{"formula": "NaZnSiO3(OH)", "sg": "P2_12_12_1", "case": "conduction electrons", "xc": "HSE06+SOC", "Seebeck coefficient S at T = 600 K and doping concentration 1e+18 cm⁻³ [uV/K]": -482, "Seebeck coefficient S at T = 600 K and doping concentration 1e+19 cm⁻³ [uV/K]": -287, "Seebeck coefficient S at T = 600 K and doping concentration 1e+20 cm⁻³ [uV/K]": -115}
{"formula": "Mg3MoO6", "sg": "R3", "case": "holes", "xc": "r2SCAN+SOC", "Seebeck coefficient S at T = 600 K and doping concentration 1e+18 cm⁻³ [uV/K]": 828, "Seebeck coefficient S at T = 600 K and doping concentration 1e+19 cm⁻³ [uV/K]": 629, "Seebeck coefficient S at T = 600 K and doping concentration 1e+20 cm⁻³ [uV/K]": 432, "Seebeck coefficient S at T = 600 K and doping concentration 1e+21 cm⁻³ [uV/K]": 242}
{"formula": "AgNb(PO4)2", "sg": "C2/m", "case": "conduction electrons", "xc": "HSE06+SOC", "Seebeck coefficient S at T = 600 K and doping concentration 1e+18 cm⁻³ [uV/K]": -713, "Seebeck coefficient S at T = 600 K and doping concentration 1e+19 cm⁻³ [uV/K]": -515, "Seebeck coefficient S at T = 600 K and doping concentration 1e+20 cm⁻³ [uV/K]": -319, "Seebeck coefficient S at T = 600 K and doping concentration 1e+21 cm⁻³ [uV/K]": -138}
{"formula": "PbIF", "sg": "P4/nmm", "case": "holes in the valence band", "xc": "r2SCAN+SOC", "Seebeck coefficient S at T = 600 K and doping concentration 1e+18 cm⁻³ [uV/K]": 658, "Seebeck coefficient S at T = 600 K and doping concentration 1e+19 cm⁻³ [uV/K]": 461, "Seebeck coefficient S at T = 600 K and doping concentration 1e+20 cm⁻³ [uV/K]": 278, "Seebeck coefficient S at T = 600 K and doping concentration 1e+21 cm⁻³ [uV/K]": 147}
{"formula": "KMg(NH)(NH2)", "sg": "Pnma", "case": "holes in the valence band", "xc": "HSE06+SOC", "Seebeck coefficient S at T = 600 K and doping concentration 1e+18 cm⁻³ [uV/K]": 724, "Seebeck coefficient S at T = 600 K and doping concentration 1e+19 cm⁻³ [uV/K]": 526, "Seebeck coefficient S at T = 600 K and doping concentration 1e+20 cm⁻³ [uV/K]": 326, "Seebeck coefficient S at T = 600 K and doping concentration 1e+21 cm⁻³ [uV/K]": 116}
{"formula": "Sr2BiInO6", "sg": "P2_1/c", "case": "holes in the valence band", "xc": "r2SCAN+SOC", "Seebeck coefficient S at T = 600 K and doping concentration 1e+18 cm⁻³ [uV/K]": 799, "Seebeck coefficient S at T = 600 K and doping concentration 1e+19 cm⁻³ [uV/K]": 600, "Seebeck coefficient S at T = 600 K and doping concentration 1e+20 cm⁻³ [uV/K]": 403, "Seebeck coefficient S at T = 600 K and doping concentration 1e+21 cm⁻³ [uV/K]": 213}
{"formula": "RbGeCl3", "sg": "P2_1/m", "case": "conduction electrons", "xc": "r2SCAN+SOC", "Seebeck coefficient S at T = 600 K and doping concentration 1e+18 cm⁻³ [uV/K]": -742, "Seebeck coefficient S at T = 600 K and doping concentration 1e+19 cm⁻³ [uV/K]": -544, "Seebeck coefficient S at T = 600 K and doping concentration 1e+20 cm⁻³ [uV/K]": -349, "Seebeck coefficient S at T = 600 K and doping concentration 1e+21 cm⁻³ [uV/K]": -181}
{"formula": "ZnMo2O7", "sg": "P2_1", "case": "conduction electrons", "xc": "r2SCAN+SOC", "remark": "The electrons are so heavy that they may hop rather than move in bands, which the calculation assumes", "Seebeck coefficient S at T = 600 K and doping concentration 1e+18 cm⁻³ [uV/K]": -828, "Seebeck coefficient S at T = 600 K and doping concentration 1e+19 cm⁻³ [uV/K]": -630, "Seebeck coefficient S at T = 600 K and doping concentration 1e+20 cm⁻³ [uV/K]": -432, "Seebeck coefficient S at T = 600 K and doping concentration 1e+21 cm⁻³ [uV/K]": -237}
{"formula": "In3AsTe3", "sg": "Cm", "case": "holes in the valence band", "xc": "HSE06+SOC", "Seebeck coefficient S at T = 600 K and doping concentration 1e+18 cm⁻³ [uV/K]": 312, "Seebeck coefficient S at T = 600 K and doping concentration 1e+19 cm⁻³ [uV/K]": 359, "Seebeck coefficient S at T = 600 K and doping concentration 1e+20 cm⁻³ [uV/K]": 186, "Seebeck coefficient S at T = 600 K and doping concentration 1e+21 cm⁻³ [uV/K]": 45}
{"formula": "CdAl4As4S", "sg": "R3m", "case": "electrons", "xc": "r2SCAN+SOC", "Seebeck coefficient S at T = 600 K and doping concentration 1e+18 cm⁻³ [uV/K]": -571, "Seebeck coefficient S at T = 600 K and doping concentration 1e+19 cm⁻³ [uV/K]": -374, "Seebeck coefficient S at T = 600 K and doping concentration 1e+20 cm⁻³ [uV/K]": -187, "Seebeck coefficient S at T = 600 K and doping concentration 1e+21 cm⁻³ [uV/K]": -51}
{"formula": "CuAlGeS4", "sg": "I-4", "case": "holes in the valence band", "xc": "HSE06+SOC", "Seebeck coefficient S at T = 600 K and doping concentration 1e+18 cm⁻³ [uV/K]": 790, "Seebeck coefficient S at T = 600 K and doping concentration 1e+19 cm⁻³ [uV/K]": 591, "Seebeck coefficient S at T = 600 K and doping concentration 1e+20 cm⁻³ [uV/K]": 394, "Seebeck coefficient S at T = 600 K and doping concentration 1e+21 cm⁻³ [uV/K]": 206}
{"formula": "Ba2AgSi3", "sg": "Fddd", "case": "conduction electrons", "xc": "r2SCAN+SOC", "remark": "The undoped crystal's own electrons and holes change the coefficient by 10 μV/K or more up to 10¹⁹ per cm³ at 300 K, up to 10²⁰ at 600 K and up to 10²⁰ at 900 K, and the second set's often at heavier doping and lower temperature too. Those values hang on the gap, and on giving electrons and holes the same relaxation time. r2SCAN usually makes a gap too narrow. HSE06 gives these bands a gap of 0.17 eV", "Seebeck coefficient S at T = 600 K and doping concentration 1e+18 cm⁻³ [uV/K]": -54, "Seebeck coefficient S at T = 600 K and doping concentration 1e+19 cm⁻³ [uV/K]": -65, "Seebeck coefficient S at T = 600 K and doping concentration 1e+20 cm⁻³ [uV/K]": -146, "Seebeck coefficient S at T = 600 K and doping concentration 1e+21 cm⁻³ [uV/K]": -101}